Simulation summary

r2SCAN+rVV10 with HSE06 band edges predicts that Ta$_{3}$S$_{2}$ (010) (Aem2)/boron nitride (110) (F$\bar{4}$3m) (remark: this method failed a lab check: a barrier's change between two metals on one substrate) has an n-type SBH of 2.77 eV and a p-type SBH of 3.02 eV.